Computed values

Q: What does r²SCAN give for intermetallic ZrCoZn (Cmcm, no. 63)?
A: The lowest ω_opt(Γ) (< 0 if imaginary) is 133.9 cm-1.

Task: estimate the PET-OMat-S (machine-learned potential) result for La2Cu2In (Immm).
Answer: E_form -0.34 eV atom⁻¹

Task: estimate the AM05 result for Pb2SSe (I41/amd) (at 3 GPa) (remark: without LO-TO splitting).
Answer: ω_max(Γ) 195 cm-1

Task: estimate the MACE-MPA-0 (machine-learned potential) result for Nb₃N₂ (niobium nitride) (R3̄c, no. 167) (remark: without LO-TO splitting).
Answer: ω_max(Γ) 575 cm-1